Computed values

r2SCAN on r2SCAN+rVV10 geometries run on a-SiO2 functionalized with OH at 4.1 groups/nm², C atom (in a molecule with no bond to the surface; bonded to 2 H, N and C; one of 2 alike) of intact adsorbed trimethyl(pyrrolidino)silane, at a coverage of 0.69/nm² (remark: one small patch, and a learned potential made the glass; the surface is metastable, as it has a lower form; at best metastable, as a reacted form is lower) finished: C Bader charge (ground state) = 0.29 e, C Bader charge (core-hole state, incl. hole charge) = -0.75 e, gain in QTAIM electron population of the adsorbate due to the core hole (exaggerates the charge transfer) = 0.06